r2SCAN gives As substituting for Bi (site 1 of 2) in Ba2Bi2O7 (Imma) (1 in 8) a ΔE_sub of -0.64 eV.
HSE06 predicts that Zr replacing Gd (Zr_Gd) in pyrochlore Ti2Gd2O7 (sublattice concentration 1/8) has a calculated largest energy gap near the Fermi level of 4.055 eV, a calculated gap between the highest occupied and lowest unoccupied levels of 0.193 eV, a total magnetization of the cell of 48 Bohr magnetons and a maximum local spin moment of 6.923 Bohr magnetons. Experimentally, undoped Ti2Gd2O7 (cubic pyrochlore, Fd-3m) has a band gap of 3.5 eV.
MACE-MPA-0 (machine-learned potential) predicts that Cl replacing C (Cl_C) (next to 6 Ti) in Ga2TaTi3C2 (P3m1) (sublattice concentration 1/8) has a ΔE_sub of 1.97 eV.
r²SCAN+SOC gives Zn replacing Ag (Zn_Ag) in stannite CdAg2GeSe4 (I-42m) (sublattice concentration 1/8) a ΔE_sub of -0.39 eV.
MACE-MPA-0 (machine-learned potential) gives Zr3MoRu2Si3 (Amm2) an average volume per atom of 16.3 A^3/atom.
WC predicts that neutral antisite Si on the Co sublattice (Si_Co) (5-fold site) in Co3Zr2Si5 (C2/c) (40-atom supercell) has a D(E) averaged from about 0.4 eV below to about 0.4 eV above EF of 0.367 states/eV per atom, a total magnetization of the cell of 0.002 Bohr magnetons and a maximum local spin moment of 0.001 Bohr magnetons.
HSE06 predicts that the (100) surface of Sr4Au2N (I4/mmm) (5.1 Å film) has a work function φ of 2.54 eV.
HSE03 gives a NbGdO4(001) slab (P2/c) (thickness t = 10.6 Å) a total magnetic moment per atom of 1.17 μB/atom.
HSE06 gives a neutral Ir vacancy in ScIrCoB2 (I-4m2) (25-atom cell, from the pure elements) (remark: doubtful: it includes the strain energy of another functional's geometry) a ΔEf of 4.11 eV.
r2SCAN predicts that Bi replacing As (Bi_As) in La4Ge2As (I-42d) (sublattice concentration 1/4) has a D(E) averaged from about 0.4 eV below to about 0.4 eV above EF of 0.711 states/eV per atom.
r²SCAN+SOC gives a Sn8AgAu6(0001) slab (R-3) (thickness t = 12.5 Å) (remark: doubtful: it includes the strain energy of another functional's geometry) a surface energy of 0.34 J/m².
LDA gives Rh replacing Co (Rh_Co) in L21 SnCo2Mn (sublattice concentration 1/16) (remark: doubtful: it includes the strain energy of another functional's geometry) a ΔE_sub of -0.27 eV.
HSE06+BSE gives an isolated sheet of PtSSe (C2/m) (1 monolayer) a ground-state direct-exciton binding energy of 0.579 eV and a lowest dipole-allowed exciton energy of 1.774 eV.
HSE06 gives a neutral Y vacancy (V_Y) (next to 2 Al and 4 S) in AlY4S3 (Cmmm) (32-atom supercell) a D(E) averaged from about 0.4 eV below to about 0.4 eV above EF of 0.276 states/eV per atom.
HSE06 predicts that a (0001) film of V (about 11 Å thick) has a D(E) averaged from about 0.2 eV below to about 0.2 eV above EF of 0.973 states/eV per atom.
HSE06 gives Hf replacing La (Hf_La) in Al3GaZn4La2 (C222) (sublattice concentration 1/6) a D(E) averaged from about 0.4 eV below to about 0.4 eV above EF of 0.236 states/eV per atom.
r2SCAN gives a GaSc4N5(010) slab (Immm) (thickness t = 4.5 Å) a ⟨dNN⟩ of 2.131 Å, a film thickness measured between the outermost atomic centers of 2.686 Å and a smallest interatomic separation of 2.086 Å.
r²SCAN+SOC predicts that Zr substituting for Nb in TiNbV4 (F-43m) (1 in 4) has a D(E) averaged from about 0.4 eV below to about 0.4 eV above EF of 1.729 states/eV per atom.
PBEsol gives the neutral Al self-interstitial (Al_i) in Al2Pt3La (P6/mmm) (36-atom supercell) a D(E) averaged from about 0.4 eV below to about 0.4 eV above EF of 0.407 states/eV per atom.
r2SCAN gives Si substituting for Ge in Rh3Ge2 (P-3m1) (1 in 12) a ΔE_sub of -0.80 eV.
PBEsol predicts that the (010) surface of La5IrGa2 (Pbam) (18.1 Å film) has a surface energy of 0.88 J/m².
r2SCAN gives a neutral Gd vacancy (V_Gd) (site 1 of 2) in InGd3O6 (Cmc21) (40 atoms per supercell, pure elements as reference) (remark: doubtful: it includes the strain energy of another functional's geometry) a ΔEf of 14.52 eV.
r2SCAN predicts that Al replacing Pt (Al_Pt) (site 2 of 2) in Cu7Pt4Rh (P-3m1) (25% Al doping) has a unit-cell parameter a of 2.687 Å, a length of lattice vector c of 25.16 Å, a ⟨d⟩ from the doped site to its 12 NNs of 2.626 Å and a relative change in mean atomic volume of -0.611 %.
PBEsol predicts that a neutral Pd vacancy in Mg4RhPd2Ag (R-3m) (32-atom cell, from the pure elements) has a ΔEf of 1.61 eV.